Simulation summary

Within DD-PBE0 on HSE06 geometries, C on O's site next to Lu on Hf's site in monoclinic HfO2 (space group P21/c) (charge 0, spin 1/2, on the O site with 3 Hf at a mean 2.08 Å, about C1 symmetry, nucleus: Hf with 7 O at 2.04 to 2.24 Å, 3.14 Å from the atom with the most spin) is found to have a net spin on the atom (in its Voronoi cell) of 0.010 electrons.
Within HSE06 ΔSCF on r2SCAN+rVV10 geometries, an F atom (in F2S, which has no bond to the surface; bonded to S; one of 2 alike) of reacted SF4 (split into F2S (with no bond to the surface) and 2 × F (on Si)) on Si(100)-(2×1), with one Cl on each dimer atom (coverage 0.85 per nm²) (remark: not checked against measurements; other products may be lower; less sure, as electrons probably drifted into a level that the hole pulls down) is found to have a core-level F 1s binding-energy shift (relative to F bonded to S in gaseous SF4, a mean over 4 such atoms) of -1.95 eV.
the reaction SiHCl3* → SiCl3* + H* on Si-terminated CoSi2(111) precovered with 2.7 Me-amd per nm² (1.49 nm² cell, Me-amd: N,N'-dimethylacetamidinate) was studied in rev-vdW-DF2 (remark: this method missed its lab check on clean surfaces' barriers; the layer has a lower arrangement that the search missed; the barrier may be too low, as DFT didn't follow the whole path), where its activation barrier from the adsorbed reactant equals 0.42 eV and its energy of the transition state relative to the gas-phase reactant equals 0.00 eV.
O_i point defect near the interface of a-HfO2 on a-InGaZn4O7 (d = 0.1 Å from interface 2 into the a-InGaZn4O7, bonded to 2 O (charge +2), bonded to 1 Ga, 1 Hf and 1 Zn (charge -2)) was studied in HSE06 (remark: one site in one model; the glass itself may hold the carrier; this method missed its lab check), where its transition level above valence band of amorphous InGaZn4O7 (+2/+1) equals 0.40 eV, its transition level below conduction band of amorphous InGaZn4O7 (+2/+1) equals 2.07 eV, its transition level above valence band of amorphous HfO2 (+2/+1) equals 0.42 eV, its transition level below conduction band of amorphous HfO2 (+2/+1) equals 5.14 eV, its transition level above valence band of amorphous InGaZn4O7 (+1/0) equals 1.72 eV and its transition level below conduction band of amorphous InGaZn4O7 (+1/0) equals 0.75 eV.
Within r2SCAN ΔSCF on r2SCAN+rVV10 geometries, a Cl atom (bonded to Mo; one of 2 alike) of intact adsorbed MoO2Cl2 on AlN(0001) with three OH and one H2O per four outermost Al atoms, one on each (adsorbed at an areal density of 1.00/nm²) (remark: not checked against measurements; the slab has an unscreened polarization field; the surface is metastable, as it has a lower form) is found to have an initial-state part of the Cl 2p3/2 shift (relative to Cl bonded to Mo in gaseous MoO2Cl2) of -1.48 eV.
a lone bismuth adatom on monolayer MoSe2 (unreacted with the surface) was studied in rev-vdW-DF2 (remark: the same calculation in r2SCAN+rVV10 missed its lab check), where its binding energy against the free atom (positive if bound) equals 0.41 eV.
An ordered monolayer of the amine C10H6F17N (R-NH2 → RNH2*, R = 1H,1H,2H,2H-perfluorodecyl) on clean Ti(0001) (coverage 2.25 molecules nm⁻², 1 per surface cell) was studied in rev-vdW-DF2 (remark: not checked against measurements; r2SCAN+rVV10's magnetism here may be an artefact; without spin, though the layer may be magnetic), where its reaction energy per molecule (from the uncoated surface and the gas, negative if favourable) equals -1.81 eV and its reaction energy per area (from the uncoated surface and the gas, negative if favourable) equals -4.1 eV/nm².
the reaction AlH2(hfac)* → AlH2* + hfac* on Al/Cu-terminated η2-CuAl(001) (axes b < c < a) (hfac: hexafluoroacetylacetonate) was studied in optB88-vdW//rev-vdW-DF2 (remark: this method puts whole depositions too far uphill), where its reaction energy (each species adsorbed separately) equals 0.78 eV.
the gas-phase reaction CoCp(CO)2 + Si(OH)(OSiH3)3 → Co(OH)(CO)2 + Si(OSiH3)3(cyclo[CHCHCHCHCH]) (second reactant: a molecular model of a lone silanol; surface modeled: silica) was studied in PW6B95-D3(BJ)//ωB97X-D3(BJ) (remark: not checked against measurements), where its reaction enthalpy at 298 K equals 223.2 kJ/mol.
Within r2SCAN, a Zn atom (bonded to 4 O; to 5 O without the defect; 2.39 Å from the defect) at an O vacancy holding one H (charge +1; as H on metal; the missing O was bonded to 2 Ga and 2 Zn; nearest metals Ga at 1.8 Å, Ga at 2.1 Å, Zn at 2.4 Å, Zn at 2.4 Å and Zn at 3.5 Å) in amorphous Ga-Zn mixed oxide with a molar Ga-to-Zn ratio of 1:1 (remark: not checked against measurements; a learned potential made the glass; without the cell's charged background, about 0.2 eV higher per unit of positive charge; with the core hole its sign may differ) is found to have an initial-state Zn 1s binding-energy shift (relative to its element's mean in the defect-free film) of 0.21 eV and an initial-state Zn 1s binding-energy shift (relative to the same atom without the defect) of 0.43 eV.
the gas-phase reaction HfF4 + PH3 → Hf(PH2)F3 + HF was studied in r2SCAN-D4//ωB97X-D3(BJ) (remark: the same calculation in ωB97M-V missed its lab check on transition metals' reaction enthalpies), where its reaction enthalpy at 298 K equals 167.7 kJ/mol.
the reaction Mo(CH2CHCH2)Cp(CO)2* + O* → MoCp(CO)2* + CH2CH(CH2)O* on Mo(321) was studied in harmonic transition-state theory on RPBE//rev-vdW-DF2 (remark: the path may rise further; the barrier may be far too high, as the path may not begin at the reactant's lowest pose; only an estimate, as no saddle converged), where its log10 of the backward rate constant in s⁻¹ (300 °C, per site at unit coverages) equals 0.4.